With LAK, we obtain for trigonal TaSiGe (No. 153) an E_f of -0.20 eV per atom.

Calculations on SrCuBi (P-6m2) with rMS-RPBEl (remark: doubtful: it includes the strain energy of another functional's geometry) yield an E_f of -0.51 eV per atom.